First-principles data

WC run on molybdenum mononitride (MoN) [P6₃/mmc], W_{Mo} (site 2 of 2), substitution level 1/16 finished: N(E) within ~0.4 eV of EF = 0.416 states/eV per atom
rSCAN run on WNbS₂Te₂, freestanding sheet finished: N(E) within ~0.4 eV of EF = 0.554 states/eV per atom
GGA-PBE run on hexagonal close-packed titanium, Ta_{Ti}, substitution level 1/36 (remark: doubtful: the average over energy may be far from the value at the Fermi level itself, and can even change the other way) finished: N(E) within ~0.4 eV of EF = 1.278 states/eV per atom
WC run on Si₄Ge₃Sn [P3m1] finished: N(E) within ~0.4 eV of EF = 0.085 states/eV per atom
GGA-PBE run on RuMo₂W₃ [Amm2] finished: N(E) within ~0.4 eV of EF = 0.867 states/eV per atom
GGA-PBE run on Cu₂SrO₃ [Pmmn] finished: N(E) within ~0.4 eV of EF = 0.309 states/eV per atom
revPBE run on Ta3Nb2VN6 [P3] finished: N(E) within ~0.4 eV of EF = 0.162 states/eV per atom
r2SCAN+SOC run on NbTaC₂ [R-3m] finished: N(E) within ~0.4 eV of EF = 0.329 states/eV per atom
LAK run on Sm-type metallic lithium finished: N(E) within ~0.4 eV of EF = 0.394 states/eV per atom
GGA-PBE run on Hf4Ti4Si5 [Cmmm] finished: N(E) within ~0.4 eV of EF = 0.846 states/eV per atom
GGA-PBEsol run on Ge₂SiC [Cm] finished: N(E) within ~0.4 eV of EF = 0.089 states/eV per atom
r2SCAN+rVV10 run on TaWS4 [Cm] finished: N(E) within ~0.4 eV of EF = 0.255 states/eV per atom
PW91 run on Pd₄SiGe₃ [R3] (remark: doubtful: the average over energy may be far from the value at the Fermi level itself, and can even change the other way) finished: N(E) within ~0.4 eV of EF = 0.367 states/eV per atom
r²SCAN run on jacutingaite (HgPt₂Se₃), Au_{Pt} (6-fold site), 25% Au doping finished: N(E) within ~0.4 eV of EF = 0.272 states/eV per atom
r²SCAN run on AgIn₂Sr [P4/mmm] finished: N(E) within ~0.4 eV of EF = 0.346 states/eV per atom
MS2 run on Zr₂Hf₂C₃N [R-3m] finished: N(E) within ~0.4 eV of EF = 0.141 states/eV per atom